DFT results

crystal  symmetry  experiment  method  result
HfAl$_2$MgN$_4$  Pc, No. 7  -  r²SCAN  theoretical density 5.42 g/cm3; formation energy with respect to competing phases 105 meV atom⁻¹; cohesive energy of the solid 5.85 eV per atom
Ti$_4$Al$_3$N$_7$  P3m1, No. 156  -  r²SCAN  theoretical density 4.41 g/cm3; formation energy with respect to competing phases 117 meV atom⁻¹; cohesive energy of the solid 6.19 eV per atom; total density of states (TDOS) at E$_F$ 0.24 per eV per atom
Be$_{51}$Pt$_{12}$HfLu$_3$Li$_5$  Pmm2, No. 25  -  r²SCAN  theoretical density 8.13 g/cm3; cohesive energy of the solid 4.50 eV per atom; total density of states (TDOS) at E$_F$ 0.01 per eV per atom
Al$_9$O$_3$N$_7$  R3m, No. 160  Al9O3N7 (27R, R-3m): density = 3.306 g/cm³ (calculated from lattice parameters)  r²SCAN  theoretical density 3.39 g/cm3; formation energy with respect to competing phases 76 meV atom⁻¹; cohesive energy of the solid 5.91 eV per atom
Mg5Ga6O14  P-1  -  r²SCAN  theoretical density 5.10 g/cm3; formation energy with respect to competing phases 38 meV atom⁻¹; cohesive energy of the solid 5.06 eV per atom
Ru$_2$MgO$_6$  P4$_2$/mnm, No. 136  -  r²SCAN  theoretical density 5.60 g/cm3; formation energy with respect to competing phases -67 meV atom⁻¹; cohesive energy of the solid 5.01 eV per atom
YTlSe$_4$  I4/mcm, No. 140  -  r2SCAN+rVV10  theoretical density 6.36 g/cm3; formation energy with respect to competing phases 10 meV atom⁻¹; cohesive energy of the solid 3.98 eV per atom
Al$_5$Mg  P6$_3$/mmc, No. 194  -  r²SCAN  theoretical density 2.61 g/cm3; formation energy with respect to competing phases 39 meV atom⁻¹; cohesive energy of the solid 3.25 eV per atom; total density of states (TDOS) at E$_F$ 0.34 per eV per atom
SnLa$_3$O$_6$  R$\bar{3}$, No. 148  -  r²SCAN  theoretical density 5.99 g/cm3; formation energy with respect to competing phases 104 meV atom⁻¹; cohesive energy of the solid 6.34 eV per atom
InGeSe  R-3m  -  r²SCAN  theoretical density 5.23 g/cm3; formation energy with respect to competing phases 6 meV atom⁻¹; cohesive energy of the solid 3.38 eV per atom
Cs$_3$NiO$_4$  P$\bar{1}$, No. 2  -  r2SCAN+U  theoretical density 4.53 g/cm3; formation energy with respect to competing phases 47 meV atom⁻¹
2H-strontium nickelate  -  -  r²SCAN  theoretical density 5.44 g/cm3; formation energy with respect to competing phases 17 meV atom⁻¹; cohesive energy of the solid 4.93 eV per atom
Cd$_4$KP$_3$  R$\bar{3}$m, No. 166  -  r2SCAN+rVV10  theoretical density 5.02 g/cm3; formation energy with respect to competing phases -32 meV atom⁻¹; cohesive energy of the solid 2.40 eV per atom
LiCuGa2  Fm-3m  -  r2SCAN+rVV10  theoretical density 6.45 g/cm3; formation energy with respect to competing phases 76 meV atom⁻¹; cohesive energy of the solid 3.14 eV per atom; total density of states (TDOS) at E$_F$ 0.23 per eV per atom
Na6LiSc14As7S14  R3  -  r2SCAN+rVV10  theoretical density 3.41 g/cm3; formation energy with respect to competing phases 45 meV atom⁻¹; cohesive energy of the solid 4.99 eV per atom
CdLi  P$\bar{6}$m2, No. 187  -  r²SCAN  theoretical density 5.15 g/cm3; formation energy with respect to competing phases 111 meV atom⁻¹; cohesive energy of the solid 1.48 eV per atom; total density of states (TDOS) at E$_F$ 0.40 per eV per atom
Re$_2$WZrN$_6$  Amm2, No. 38  -  r²SCAN  theoretical density 10.55 g/cm3; formation energy with respect to competing phases -123 meV atom⁻¹; cohesive energy of the solid 6.47 eV per atom
PdKRbP$_2$  Cmc2$_1$, No. 36  -  r2SCAN+rVV10  theoretical density 4.13 g/cm3; formation energy with respect to competing phases 93 meV atom⁻¹; cohesive energy of the solid 3.20 eV per atom
V$_3$IrO$_8$  Imm2, No. 44  -  r²SCAN  theoretical density 6.50 g/cm3; cohesive energy of the solid 5.84 eV per atom
PrMoO3  Pnma  -  r2SCAN+U  theoretical density 7.11 g/cm3; formation energy with respect to competing phases -64 meV atom⁻¹
In$_2$AgKSe$_4$  R$\bar{3}$m, No. 166  -  r2SCAN+rVV10  theoretical density 5.89 g/cm3; cohesive energy of the solid 3.29 eV per atom
Ba3LaLu2ScO9  R3  -  r²SCAN  theoretical density 6.85 g/cm3; formation energy with respect to competing phases 25 meV atom⁻¹; cohesive energy of the solid 6.47 eV per atom
Cs2Sn2Te3  I213  -  r²SCAN  theoretical density 3.70 g/cm3; formation energy with respect to competing phases 99 meV atom⁻¹; cohesive energy of the solid 2.78 eV per atom
Ba4In8Ge15  R3  -  r2SCAN+rVV10  theoretical density 5.99 g/cm3; formation energy with respect to competing phases -17 meV atom⁻¹; cohesive energy of the solid 3.72 eV per atom